## Σ13 (320)[001] symmetric tilt grain boundary in fluorite NiSi2
r2SCAN results
shortest Ni-Ni distance: 2.43 Å
shortest Ni-Si distance: 2.22 Å
shortest Si-Si distance: 2.36 Å

## the aqueous equilibrium [Ti(OH)4(H2O)2] + NH2OH ⇌ [Ti(NH2O)(OH)3(H2O)] + 2 H2O, ligand, in any protonation state: hydroxylamine
ωB97M-V/C-PCM//B3LYP-D4 with no outer waters results
remark: not checked against measurements, and ωB97M-V/SMD's mean absolute error on binding constants is 8.1 log units
log10 of the equilibrium constant at 25 °C: 7.3

## elementary step RuH(PF<sub>3</sub>)<sub>2</sub>* + * → RuH(PF<sub>3</sub>)* + PF<sub>3</sub>* on Al-terminated RuAl(100)
rev-vdW-DF2 results
remark: this method puts whole depositions too far uphill; an adsorbate has partly split
reaction energy (each species adsorbed separately): 0.36 eV

## gaseous TiCl(OEt), name: chloro(ethoxo)titanium
ωB97M-V//ωB97X-D3(BJ) results
change in the cation's energy on relaxing from the neutral's geometry: -0.31 eV
change in the anion's energy on relaxing from the neutral's geometry: -0.03 eV

## formation of the N<sub>2</sub>⁺/H⁻ ion pair in electron collisions with free N<sub>2</sub>H molecules, parent molecule: diazenyl radical
CCSD(T)//ωB97X-D3(BJ) results
remark: not checked against measurements; the neutral has a lower form
thermochemical threshold energy at 0 K: 14.43 eV

## gaseous OsBr, name: osmium monobromide
B2GP-PLYP-D3(BJ)//ωB97X-D3(BJ) results
remark: not checked against measurements; includes a large, rough spin-orbit shift
vertical ionization energy: 8.43 eV
adiabatic ionization energy: 8.42 eV
vertical electron affinity: 1.60 eV
adiabatic electron affinity: 1.81 eV

## wurtzite GaN alloyed with La at 16.7% of the cation sites, (0001) film at 0% biaxial strain, one quasi-random Ga40La8N48 cell
r2SCAN results
remark: the same calculation in r2SCAN+rVV10 missed its lab check
optical permittivity perpendicular to c: 6.19
optical permittivity along c: 6.27

## SiH<sub>4</sub> on a chlorinated rutile TiO<sub>2</sub>(110) slab with 2.6 terminal and 2.6 bridging Cl per square nanometre, coverage 0.87 per nm², intact
HSE06-D3//r2SCAN+rVV10 results
remark: not checked against measurements; depends on the slab's thickness; at best metastable, as a reacted form is lower in r2SCAN+rVV10
adsorption energy (negative if bound): -0.68 eV

## tetragonal perovskite PbTiO<sub>3</sub>, chromium interstitial
DD-RSH-CAM results
remark: a lower state may be missing; this method missed its lab check on levels
emission width at 300 K (electron capture at charge +3): 0.51 eV

## gaseous VCl, name: vanadium monochloride
PBE0-D3(BJ)//ωB97X-D3(BJ) results
remark: not checked against measurements; not a one-electron transition, so may not be a spectrum's first strong band
vertical ionization energy: 7.58 eV

## bixbyite In2O3 [Ia-3], La migration by the vacancy mechanism, path: the lowest for long-range travel, on In's site, paired with a vacancy of In, charge -3
r2SCAN results
remark: a rival form or path lies close; not checked against measurements
migration barrier at a hydrostatic volume change of -1.5%: 2.527 eV
migration barrier at a hydrostatic volume change of +1.5%: 2.424 eV
migration barrier at -2% biaxial strain in the (001) plane in the most favourable orientation: 2.474 eV
migration barrier at +2% biaxial strain in the (001) plane in the most favourable orientation: 2.283 eV
migration barrier at -1% strain under uniaxial stress along [110] in the most favourable orientation: 2.496 eV
migration barrier at +1% strain under uniaxial stress along [110] in the most favourable orientation: 2.441 eV

## 4H-SiC [No. 186], copper at the silicon position, 4H polytype, charge 0, spin 3/2, on the hexagonal site of Si, about C3v symmetry, nucleus: C with 4 Si at 1.88 to 1.90 Å, 4.77 Å from the atom with the most spin, mean of 3 alike
r2SCAN on HSE06 geometries results
remark: in a test radical the isotropic part was over 25% off the all-electron value
isotropic ¹³C hyperfine coupling a: 3.91 MHz
axial ¹³C hyperfine coupling b (A∥ = a + 2b): 1.17 MHz

## single Y atom on S-deficient freestanding monolayer GaS, one S atom removed from the top surface
RPBE on r2SCAN+rVV10 geometries results
remark: the same calculation in r2SCAN+rVV10 missed its lab check; may not be converged; a lower state that displaces an atom of the sheet isn't counted
binding energy (at its deepest site, against the free atom, positive if bound): 3.27 eV
energy relative to an adatom on the pristine sheet (at its deepest site): -2.12 eV

## conversion of adsorbed CH<sub>2</sub>CH(CH<sub>2</sub>)O and adsorbed oxygen into adsorbed CH<sub>2</sub>CH(CH)O and adsorbed OH on Mo(321)
optB88-vdW//rev-vdW-DF2 results
remark: not checked against measurements
reaction energy (each species adsorbed separately): 0.60 eV

## wurtzite AlN alloyed with In at 25% of cation sites, with In filling contiguous (0001) planes in turn, stress-free, Al36In12N48 cell
LDA results
remark: the same calculation in r2SCAN+rVV10 missed its lab check
electromechanical coupling kt²: 4.7 %

## 3L-WS<sub>2</sub> with AbA/CaC/AbA stacking order, sites lettered from the bottom, anions in capitals, doped by two symmetric gates, carriers at 300 K, atoms held fixed, steps are vacuum above minus below, each extrapolated to the plane midway between the outermost atoms
LDA results
remark: the same calculation in r2SCAN+rVV10 missed its lab check
electrostatic potential step with 3×10¹³ electrons per cm²: 0.0 mV

## polar orthorhombic (Pca21) HfO2 with In on 12.5% of the cation sites and Ta on 12.5% of the cation sites, stress-free, one quasi-random Hf24In4Ta4O64 cell, uniform polarization reversal with the polar and spacer layers swapping roles
LDA results
remark: not checked against measurements
switching barrier: 93.8 meV per formula unit
energy of the reversed state relative to the start, with the dopants left in place: -0.4 meV per formula unit
spontaneous polarization (half the charge switched along c): 56.4 μC/cm²

## a-InGaZnO<sub>4</sub> cooled at a rate of 3 × 10¹² K/s, O atom (bonded to 3 In and 1 Zn; 3.40 Å from the defect) at interstitial H (charge -1; as a hydroxyl; nearest metals Ga at 2.4 Å, Zn at 2.5 Å, Zn at 2.9 Å, Zn at 2.9 Å and Ga at 3.1 Å)
HSE06 on r2SCAN geometries results
remark: such values missed their lab check; a learned potential made the glass; metals trap two of the electrons, and in HSE06 such forms are almost never as stable as charge +1
quadrupole coupling C_Q of ¹⁷O: 2.84 MHz

## the gas-phase ion-pair formation e⁻ + ZnClBr → ZnBr⁺ + Cl⁻ + e⁻
ωB97M-V//ωB97X-D3(BJ) results
remark: not checked against measurements
thermochemical threshold energy at 0 K: 9.43 eV

## a-In–Ga–Zn–O with cation ratio In:Ga:Zn = 3:1:2, In atom (bonded to 5 O at 2.04 to 2.35 Å), defect-free, quenched sample 4
r2SCAN with semicore states results
remark: such values missed their lab check, which had only other elements; a learned potential made the glass
quadrupole coupling C_Q of ¹¹⁵In: 448 MHz

## 2×1-reconstructed Si(100) slab with both atoms of every dimer singly H-terminated, Zr atom (bonded to 4 Cl and H) of intact adsorbed ZrCl4, coverage 0.85 per nm²
r2SCAN on r2SCAN+rVV10 geometries results
remark: less sure, as electrons probably drifted into a level that the hole pulls down
Bader charge of Zr (with the core hole, counting its charge): 2.21 e
adsorbate's gain of Bader electrons with the core hole (which overstates the charge transfer): 0.22

## the gas-phase ligand exchange ScCl3 + Al(N(CH3)2)3 → Sc(N(CH3)2)Cl2 + Al(N(CH3)2)2Cl
ωB97M-V//ωB97X-D3(BJ) results
remark: not checked against measurements
reaction enthalpy at 298 K: -1.8 kJ/mol
Gibbs energy of reaction at 100 °C and 1 bar: -10.7 kJ/mol
Gibbs energy of reaction at 200 °C and 1 bar: -13.0 kJ/mol
Gibbs energy of reaction at 300 °C and 1 bar: -15.2 kJ/mol
Gibbs energy of reaction at 400 °C and 1 bar: -17.5 kJ/mol

## hydroxylated wurtzite ZnO(0001), with 5.6 bridging OH per nm², etch step *Zn + *OH + HF(g) → *Zn-F + H2O(g) (HF turning OH into H2O), 1.08 nm² cell
RPBE//r2SCAN+rVV10 results
remark: not checked against measurements; a higher saddle may lie on the way; the polar slab has an unscreened field; the saddle covers only a later part of the step
activation barrier (from the start of the path): 0.25 eV
transition-state energy (relative to the separated reactants): -0.82 eV
overall barrier (largest rise from any state to a later one, desorption included): 0.62 eV

## amorphous In-Ga-Zn oxide (In:Ga:Zn = 2:1:1), O atom (bonded to 2 In, 1 Ga and 1 Zn; 2.89 Å from the defect) at an O vacancy holding one H (charge -1; as H on metal; the missing O was bonded to 1 In and 2 Ga; nearest metals Ga at 1.8 Å, In at 2.1 Å, Ga at 2.7 Å, In at 3.2 Å and Zn at 3.3 Å)
HSE06 on r2SCAN geometries results
remark: such values missed their lab check; a learned potential made the glass; it may ionize in a larger cell; metals trap two of the electrons, and in HSE06 such forms are almost never as stable as charge +1; includes a lasting rearrangement of the glass
quadrupole coupling C_Q of ¹⁷O: -2.32 MHz